Crystal; Space group; Functional; Result
tetragonal ScTaC₂; I4₁/amd; DFT-r2SCAN; "phonon-limited resistivity at 300 K along the most conductive direction (r2SCAN) 21.60 μΩ-cm; resistivity anisotropy ρ_max/ρ_min (r2SCAN) 1.14; phonon contribution to the resistivity at 77 K (Ziman formula, r2SCAN meta-GGA) 2.53 μΩ-cm; phonon-limited (1/ρ)(dρ/dT) at T = 300 K 0.46 % per K; electron transport lifetime τ_tr at 300 K (Drude model, r2SCAN) 17.2 fs; plasma energy ħω_p (r2SCAN) 3.48 eV"
Pt3Be; P4/mmm; DFT-r2SCAN; "phonon-limited resistivity at 300 K along the most conductive direction (r2SCAN) 7.01 μΩ-cm; resistivity anisotropy ρ_max/ρ_min (r2SCAN) 2.91; phonon contribution to the resistivity at 77 K (Ziman formula, r2SCAN meta-GGA) 1.72 μΩ-cm; phonon-limited (1/ρ)(dρ/dT) at T = 300 K 0.35 % per K; electron transport lifetime τ_tr at 300 K (Drude model, r2SCAN) 10.9 fs; plasma energy ħω_p (r2SCAN) 7.09 eV"
tetragonal KCu₄S₃; P4/mmm; DFT-r2SCAN; phonon-limited resistivity at 300 K along the most conductive direction (r2SCAN) 59.98 μΩ-cm
C15 CaPd₂; Fd-3m; DFT-r2SCAN; "phonon-limited resistivity at 300 K along the most conductive direction (r2SCAN) 21.31 μΩ-cm; resistivity anisotropy ρ_max/ρ_min (r2SCAN) 1; phonon contribution to the resistivity at 77 K (Ziman formula, r2SCAN meta-GGA) 4.36 μΩ-cm; r2SCAN relative temperature coefficient of the electron-phonon resistivity, d(ln ρ)/dT, at 300 K 0.346 % per K; electron transport lifetime τ_tr at 300 K (Drude model, r2SCAN) 15.7 fs; plasma energy ħω_p (r2SCAN) 3.83 eV"
rock salt ZrN; -; DFT-r2SCAN; phonon-limited resistivity at 300 K along the most conductive direction (r2SCAN) 14.45 μΩ-cm
cubic CaIn₃; Pm-3m; DFT-r2SCAN; "phonon-limited resistivity at 300 K along the most conductive direction (r2SCAN) 11.66 μΩ-cm; resistivity anisotropy ρ_max/ρ_min (r2SCAN) 1; phonon contribution to the resistivity at 77 K (Ziman formula, r2SCAN meta-GGA) 2.50 μΩ-cm; r2SCAN relative temperature coefficient of the electron-phonon resistivity, d(ln ρ)/dT, at 300 K 0.34 % per K; electron transport lifetime τ_tr at 300 K (Drude model, r2SCAN) 7.8 fs; plasma energy ħω_p (r2SCAN) 7.35 eV"
tetragonal LaIrP; I4₁md; DFT-r2SCAN; "phonon-limited resistivity at 300 K along the most conductive direction (r2SCAN) 98.49 μΩ-cm; resistivity anisotropy ρ_max/ρ_min (r2SCAN) 1.02; phonon contribution to the resistivity at 77 K (Ziman formula, r2SCAN meta-GGA) 18.45 μΩ-cm; r2SCAN relative temperature coefficient of the electron-phonon resistivity, d(ln ρ)/dT, at 300 K 0.36 % per K; electron transport lifetime τ_tr at 300 K (Drude model, r2SCAN) 4.8 fs; plasma energy ħω_p (r2SCAN) 3.19 eV"
trigonal HfBCl; P-3m1; DFT-r2SCAN; "phonon-limited resistivity at 300 K along the most conductive direction (r2SCAN) 21.05 μΩ-cm; resistivity anisotropy ρ_max/ρ_min (r2SCAN) 123.31; phonon contribution to the resistivity at 77 K (Ziman formula, r2SCAN meta-GGA) 4.05 μΩ-cm; phonon-limited (1/ρ)(dρ/dT) at T = 300 K 0.42 % per K; electron transport lifetime τ_tr at 300 K (Drude model, r2SCAN) 12.9 fs; plasma energy ħω_p (r2SCAN) 3.48 eV"
hexagonal Rb₂K₅ZnSn; P-6m2; DFT-r2SCAN; "phonon-limited resistivity at 300 K along the most conductive direction (r2SCAN) 5.51 μΩ-cm; resistivity anisotropy ρ_max/ρ_min (r2SCAN) 44.54; phonon contribution to the resistivity at 77 K (Ziman formula, r2SCAN meta-GGA) 1.81 μΩ-cm; r2SCAN relative temperature coefficient of the electron-phonon resistivity, d(ln ρ)/dT, at 300 K 0.341 % per K; electron transport lifetime τ_tr at 300 K (Drude model, r2SCAN) 64.6 fs; plasma energy ħω_p (r2SCAN) 3.05 eV"
cubic LiMgPdPt; F-43m; DFT-r2SCAN; "phonon-limited resistivity at 300 K along the most conductive direction (r2SCAN) 2.89 μΩ-cm; resistivity anisotropy ρ_max/ρ_min (r2SCAN) 1; phonon contribution to the resistivity at 77 K (Ziman formula, r2SCAN meta-GGA) 0.53 μΩ-cm; r2SCAN relative temperature coefficient of the electron-phonon resistivity, d(ln ρ)/dT, at 300 K 0.37 % per K; electron transport lifetime τ_tr at 300 K (Drude model, r2SCAN) 34.9 fs; plasma energy ħω_p (r2SCAN) 6.96 eV"
trigonal CoNiBeSi₂; P3m1; DFT-r2SCAN; "phonon-limited resistivity at 300 K along the most conductive direction (r2SCAN) 6.23 μΩ-cm; resistivity anisotropy ρ_max/ρ_min (r2SCAN) 1.54; phonon contribution to the resistivity at 77 K (Ziman formula, r2SCAN meta-GGA) 0.46 μΩ-cm; phonon-limited (1/ρ)(dρ/dT) at T = 300 K 0.44 % per K; electron transport lifetime τ_tr at 300 K (Drude model, r2SCAN) 27.8 fs; plasma energy ħω_p (r2SCAN) 4.99 eV"
cubic NiZnSb; F-43m; DFT-r2SCAN; "phonon-limited resistivity at 300 K along the most conductive direction (r2SCAN) 7.72 μΩ-cm; resistivity anisotropy ρ_max/ρ_min (r2SCAN) 1; resistivity due to phonon scattering at 77 K, calculated with Ziman's formula 1.28 μΩ-cm; r2SCAN relative temperature coefficient of the electron-phonon resistivity, d(ln ρ)/dT, at 300 K 0.36 % per K; electron transport lifetime τ_tr at 300 K (Drude model, r2SCAN) 13.8 fs; plasma energy ħω_p (r2SCAN) 6.78 eV"